{"compound": "rhombohedral BiAlSe3", "space_group": "R3c", "method": "GGA-PBE", "hole mass (harmonic mean over directions) [m_e]": 0.465}
{"compound": "Li2NbVF6", "space_group": "R3", "system": "+1.12% shear strain between [0001] and [11-20]", "method": "r²SCAN", "remark": "doubtful", "hole mass (harmonic mean over directions) [m_e]": 3.006}
{"compound": "ScPb2SbO6", "space_group": "P4/mmm", "method": "GGA-PBE", "hole mass (harmonic mean over directions) [m_e]": 0.610}
{"compound": "tetragonal NaBa2LaTi4O12", "space_group": "P4/mmm", "method": "GGA-PBE", "remark": "doubtful", "hole mass (harmonic mean over directions) [m_e]": 2.219}
{"compound": "PtPdS4", "system": "two-dimensional structure, -1.5% biaxial strain in its plane", "method": "GGA-PBE", "remark": "doubtful", "hole mass (harmonic mean over directions) [m_e]": 2.410}
{"compound": "tetragonal La2GaAlO6", "space_group": "P4/mcc", "method": "PBE+D3(BJ)", "hole mass (harmonic mean over directions) [m_e]": 1.138}
{"compound": "cubic Mg2SiO4", "space_group": "Fd-3m", "system": "+3.6% shear strain between [001] and [110]", "method": "GGA-PBEsol", "remark": "doubtful", "hole mass (harmonic mean over directions) [m_e]": 2.286}
{"compound": "Cd2HgZnS4", "space_group": "P3m1", "system": "-0.8% biaxial strain in the (0001) plane", "method": "PBE+D3(BJ)", "hole mass (harmonic mean over directions) [m_e]": 0.267, "energy relative to the unstrained cell [meV/atom]": 0.864, "mean in-plane stress, positive in tension [GPa]": -0.725}
{"compound": "monoclinic CsP2BiSe6", "space_group": "P21", "method": "PBE+D4", "hole mass (harmonic mean over directions) [m_e]": 1.628}
{"compound": "delafossite ScCuO2", "space_group": "R-3m", "system": "at 1.5 GPa", "method": "LDA", "remark": "doubtful", "hole mass (harmonic mean over directions) [m_e]": 0.901}
{"compound": "rhombohedral ordered In0.5Al1.5O3", "space_group": "R3", "system": "on the lattice of InGa3O6", "method": "GGA-PBEsol", "remark": "doubtful", "hole mass (harmonic mean over directions) [m_e]": 3.785}
{"compound": "monoclinic ordered Si2.5Ge0.5N4", "space_group": "Cc", "system": "+4.5% shear strain between [001] and [010]", "method": "GFN1-xTB (tight binding)", "hole mass (harmonic mean over directions) [m_e]": 2.441, "energy relative to the unstrained cell [meV/atom]": 6.005, "shear stress [GPa]": 3.671}
{"compound": "trigonal K3NaCr2O8", "space_group": "P-3m1", "method": "GGA-PBEsol", "remark": "doubtful", "hole mass (harmonic mean over directions) [m_e]": 4.309}
{"compound": "hexagonal ZnS", "space_group": "P63mc", "system": "+2% biaxial strain in the (0001) plane", "experimental value": "unstrained ZnS (phase not stated): hole mass 0.58 m_e (300 K, zincblende and wurtzite not distinguished)", "method": "GGA-PBEsol", "hole mass (harmonic mean over directions) [m_e]": 0.365, "energy relative to the unstrained cell [meV/atom]": 6.986, "mean in-plane stress, positive in tension [GPa]": 3.023}
{"compound": "monoclinic HfZrGe2O8", "space_group": "C2/m", "system": "+0.5% uniaxial strain along [010]", "method": "r²SCAN", "hole mass (harmonic mean over directions) [m_e]": 1.706}
{"compound": "orthorhombic Ge3HfO8", "space_group": "Immm", "system": "-1.5% uniaxial strain along [010]", "method": "GGA-PBE", "hole mass (harmonic mean over directions) [m_e]": 1.615, "energy relative to the unstrained cell [meV/atom]": 2.307, "uniaxial stress, positive in tension [GPa]": -4.672}
{"compound": "cubic MgIr2O4", "space_group": "Fd-3m", "method": "GGA-PBE", "remark": "doubtful", "hole mass (harmonic mean over directions) [m_e]": 6.115}
{"compound": "monoclinic MgCd3ZnTe5", "space_group": "Cm", "system": "-2% biaxial strain in the (001) plane", "method": "r²SCAN", "hole mass (harmonic mean over directions) [m_e]": 0.264, "energy relative to the unstrained cell [meV/atom]": 5.026, "mean in-plane stress, positive in tension [GPa]": -1.153}
{"compound": "W3MoS3Se5", "space_group": "P3m1", "method": "PBE+D3(BJ)", "hole mass (harmonic mean over directions) [m_e]": 1.088}
{"compound": "wurtzite CdS", "space_group": "P63mc", "system": "+2.4% biaxial strain in the (11-20) plane, other dimensions held", "experimental value": "unstrained CdS (P63mc): hole mass 0.8 m_e (density-of-states)", "method": "LDA", "hole mass (harmonic mean over directions) [m_e]": 0.292, "energy relative to the unstrained cell [meV/atom]": 11.51, "mean in-plane stress, positive in tension [GPa]": 3.305}
{"compound": "hexagonal ordered W0.25Mo0.75S2", "space_group": "P-6m2", "method": "GFN1-xTB (tight binding)", "remark": "doubtful: it relaxed to a cell whose proportions differ from the given one's by over 8%", "hole mass (harmonic mean over directions) [m_e]": 0.862, "shear modulus (Hill average) [GPa]": 27.14, "Young's modulus (Hill average) [GPa]": 70.08, "elastic constant C11 [GPa]": 163.1, "elastic constant C12 [GPa]": 41.51}
{"compound": "orthorhombic Pb2ZrTiO6", "space_group": "Imm2", "method": "PBEsol+U", "hole mass (harmonic mean over directions) [m_e]": 0.543}
{"compound": "orthorhombic Sr2OI2", "space_group": "Cmmm", "method": "GGA-PBE", "remark": "doubtful", "hole mass (harmonic mean over directions) [m_e]": 0.561}
{"compound": "orthorhombic Ga2B3P5", "space_group": "Imm2", "method": "GGA-PBEsol", "remark": "doubtful: the gap is so narrow that the bands may be inverted", "hole mass (harmonic mean over directions) [m_e]": 0.271}
{"compound": "tetragonal LaLuAl2O6", "space_group": "P4/mmm", "method": "r2SCAN+rVV10", "remark": "doubtful", "hole mass (harmonic mean over directions) [m_e]": 0.864}
{"compound": "trigonal TiSiC2", "space_group": "P3m1", "method": "GGA-PBEsol", "hole mass (harmonic mean over directions) [m_e]": 0.680}
{"compound": "Sb2O3", "space_group": "Fdd2", "system": "on the lattice of Au2O3", "method": "GGA-PBEsol", "remark": "doubtful", "hole mass (harmonic mean over directions) [m_e]": 0.374}
{"compound": "trigonal ordered Mg0.25Zn0.75O", "space_group": "P3m1", "system": "+1.6% biaxial strain in the (0001) plane, other dimensions held", "method": "PBEsol+D3", "hole mass (harmonic mean over directions) [m_e]": 0.655, "energy relative to the unstrained cell [meV/atom]": 6.003, "mean in-plane stress, positive in tension [GPa]": 4.921}
{"compound": "Mo4S3Te5", "space_group": "Cm", "method": "r2SCAN+rVV10", "hole mass (harmonic mean over directions) [m_e]": 1.866}
{"compound": "perovskite CsCaF3", "system": "+2% biaxial strain in the (001) plane", "method": "LDA", "remark": "doubtful", "hole mass (harmonic mean over directions) [m_e]": 3.549}
{"compound": "rock salt LiF", "system": "at 20 GPa", "method": "LDA", "remark": "doubtful", "hole mass (harmonic mean over directions) [m_e]": 2.132}
{"compound": "ZrSn2N4", "space_group": "R3m", "method": "rev-vdW-DF2", "hole mass (harmonic mean over directions) [m_e]": 1.224}